## CaRuGa2 (R-3m), (11-20) surface, 10.5 Å film
DFT-HSE06 results
remark: doubtful: it includes the strain energy of another functional's geometry
surface energy per unit area: 1.3 J/m2